DFT results

Q: What does r2SCAN+rVV10 give for RbEuI3 (Cmcm)?
A: The calculated least direct gap is 1.06 eV and the calculated band gap with spin-orbit coupling is 0.77 eV.

Task: estimate the r2SCAN+rVV10 result for C22H34MnN6O12 (P-1).
Answer: energy above hull 138 meV/atom, cohesive energy 4.69 eV/atom and density 1.62 g/cm³

Task: estimate the DFT (r2SCAN) result for Gd2CoGe2 (C2/m).
Answer: energy of formation -0.73 eV/atom

Q: What does DFT (r2SCAN) give for Sn2ZnMgBa (I-4m2)?
A: The electrons per atom (filled shells, Ba 5p) is 6.0, the band centre from the Fermi level (filled shells, Ba 5p) is -14.29 eV, the electrons per atom (filled shells, Zn 3d) is 10, the band centre from the Fermi level (filled shells, Zn 3d) is -7.72 eV, the electrons per atom (filled shells, Sn 5s) is 1.6 and the band centre from the Fermi level (filled shells, Sn 5s) is -7.75 eV.